Crystal, Symmetry, expt., Functional, Result
zinc-blende BeTe, -, "density 5.09 g/cm³ (zincblende, calculated (X-ray) density), cohesive energy 661 kJ/mol (heats of formation)", r2SCAN+rVV10, density 5.03 g cm⁻³; decomposition energy ΔE_d (compound minus competing phases) -460 meV/atom; energy of cohesion 3.64 eV per atom
Gd-Dy-Ni compound GdDy3Ni4, Pm, -, r2SCAN, density 9.25 g cm⁻³; decomposition energy ΔE_d (compound minus competing phases) 3 meV/atom; Fermi-level density of states 0.68 per eV per atom